First-principles data

Formula; Symmetry; Case; Functional; Remark; Surface energy per unit area [J m-2]
hexagonal GaAl2C; P6_3/mmc; (10-10) surface, 7.9 Å thick film; hybrid DFT (HSE06); doubtful: it includes the strain energy of another functional's geometry; 1.48